First-principles data

We ran PBE on the (001) surface of WMoC (space group P21/c) (6.1 Å film) and found that its N(E) within ~0.2 eV of EF is 0.729 states/eV per atom.